First-principles data

MACE-MPA-0 (machine-learned potential) gives SrCu2Cd in R-3m a volume of 23 Å^3/atom.

DFT-PBEsol predicts that SnSi$_{4}$Ge$_{2}$C in Cm ((001) plane strained biaxially by -1.5%) has an average of the two in-plane principal stresses (tension taken as positive) of -2.144 GPa.